| Compound | System | Method | Remark | Quadrupole coupling C_Q of ¹⁷O [MHz] |
|---|---|---|---|---|
| amorphous InGaZnO4 (cooled at 3 K/ps) | O atom (bonded to 1 In and 3 Zn at 1.97 to 2.17 Å), defect-free, quenched sample 7 | r2SCAN with semicore states | such values missed their lab check; a learned potential made the glass | -2.44 |